First-principles data

HSE06 on r²SCAN geometries run on amorphous oxide of Ga and Zn in the atomic ratio 1:5, O atom (neighbours Ga at 1.85 Å (which has 4 O), Zn at 1.96 Å (3 O), Zn at 2.00 Å (4 O), Zn at 2.01 Å (4 O); 5.38 Å from the defect) at an O vacancy holding one H (charge 0; as H on metal; the missing O was bonded to 4 Zn; nearest metals Zn at 1.8 Å, Zn at 1.9 Å, Zn at 2.1 Å, Zn at 2.4 Å and Zn at 3.6 Å) (remark: a learned potential made the glass; this form is never the stable one in HSE06) finished: net s spin on the atom (in its PAW sphere) = 0.006 electrons, net p spin on the atom (in its PAW sphere) = 0.046 electrons
hybrid DFT (HSE06) run on zinc-blende CdTe (No. 216), Ba incorporated on the Cd sublattice finished: distance from the Ba atom to its nearest neighbour, Te (charge 0) = 3.17 Å, displacement of the Ba atom from the lattice site (charge 0) = 1.66 Å
harmonic transition-state theory on rev-vdW-DF2 run on reaction MoCp(CO)2(NO)* → Mo(cyclo[CCHCHCHCH])(CO)2(NO)* + H* on Mo(321) precovered with 1.8 (Cp) per nm², 1.67 nm² cell (remark: this method missed its lab check on clean surfaces' barriers; may be too fast, as any rise to the separated fragments isn't counted) finished: log10 of the reaction probability per collision from the gas (300 °C, if the layer doesn't block it) = 0.0
r²SCAN+rVV10 run on α-cristobalite SiO2(101) surface with 4.9 single silanol groups per nm², C atom (in a molecule with no bond to the surface; bonded to 3 H and C) of intact adsorbed (1,5-cyclooctadiene)(ethylcyclopentadienyl)iridium, coverage 0.61 per nm² finished: bond length C-H = 1.09 Å, bond length C-C = 1.52 Å, height above the adsorbate-free surface's top heavy atom = 3.9 Å
HSE06-D3(BJ)//r²SCAN+rVV10 run on otherwise H-terminated InN(0001)-(2×2) with N adatoms, reaction Cl* → Cl(g) (desorption of a radical) at a surface In atom, 1.30 nm² cell (remark: not checked against measurements) finished: desorption energy = 4.10 eV
r²SCAN ΔSCF run on zinc-blende GaAs (F-43m), W on Ga's site, charge -1, atom: Ga with 4 As at 2.45 to 2.46 Å, 4.0 Å from the defect (remark: such values missed their lab check, which had only other elements; one k-point can split like atoms by about 0.3 eV) finished: core-level Ga 2p binding-energy shift (relative to the perfect crystal) = -0.44 eV, initial-state part of the Ga 2p shift (relative to the perfect crystal) = -0.32 eV, final-state (screening) part of the Ga 2p shift (relative to the perfect crystal) = -0.12 eV
transition-state theory on r²SCAN+rVV10 run on single Mo adatom on Ti-substituted Cu(111) (Ti in 1/4 of the top layer) (remark: not checked against measurements; the added element's arrangement is assumed; the prefactor is assumed, and may be tenfold off) finished: rate per path of exchange with a surface atom (25 °C) = 15 s⁻¹, rate per path of exchange with a surface atom (100 °C) = 3300 s⁻¹, rate per path of exchange with a surface atom (250 °C) = 1.5e+06 s⁻¹, rate per path of exchange with a surface atom (400 °C) = 4.3e+07 s⁻¹
HSE06 ΔSCF on r²SCAN+rVV10 geometries run on Ge(100)-2×1 surface saturated with H–Ge–Ge–OH dimers, all oriented the same way within a row, C atom (in C4H10AlO; bonded to H, O and 2 C) of the adsorbed product of the step O-H* + AlMe2(OiPr) → O-AlMe(OiPr)* + CH4, coverage 0.78 per nm² (remark: not checked against measurements; the product may have lower forms) finished: core-level C 1s binding-energy shift (relative to C bonded to H, O and 2 C in gaseous AlMe2(OiPr)) = -1.28 eV
DFT (r2SCAN) run on amorphous oxide of Ga and Zn in the atomic ratio 1:2, O atom (bonded to 1 Ga and 3 Zn; 3.43 Å from the defect) at an O vacancy with one H 2.4 Å away (charge -1; as H on metal; the missing O was bonded to 1 Ga and 3 Zn; the metals nearest to the vacant site are Zn at 1.6 Å, Ga at 1.8 Å, Zn at 2.0 Å, Zn at 2.5 Å and Zn at 3.5 Å) (remark: not checked against measurements; a learned potential made the glass; metals trap two of the electrons, and in HSE06 such forms are almost never as stable as charge +1; without the cell's charged background, about 0.2 eV higher per unit of positive charge; with the core hole its sign may differ) finished: initial-state O 1s binding-energy shift (relative to its element's mean in the defect-free film) = -0.04 eV, initial-state O 1s binding-energy shift (relative to the same atom without the defect) = -0.14 eV
r²SCAN with HSE06 band edges run on ZrSiO4 (I41/amd), interstitial Cl (remark: a lower state may be missing; a further charge may be stable) finished: highest stable charge = 4 e
DFT-LDA run on bilayer of WSiGeN4 (N-Ge-N-W-N-Si-N from the bottom) on WSi2N4 sliding from AbBcBbA BcCaCcB to AbBcBbA CaAbAaC stacking, sites lettered from the bottom, anions in capitals, strained to a common lattice (remark: not checked against measurements) finished: peak interlayer shear stress (out of AbBcBbA BcCaCcB stacking) = 543 MPa
harmonic transition-state theory on r²SCAN+rVV10//rev-vdW-DF2 run on NiI* dissociation to Ni* and I* on the Al-terminated Ni2Al3(10-11) surface (remark: the same calculation in rev-vdW-DF2 missed its lab check on barriers) finished: log10 of the forward rate constant in s⁻¹ (200 °C) = 6.4, log10 of the forward rate constant in s⁻¹ (300 °C) = 7.4, log10 of the forward rate constant in s⁻¹ (400 °C) = 8.2, log10 of the backward rate constant in s⁻¹ (300 °C, per site at unit coverages) = 10.9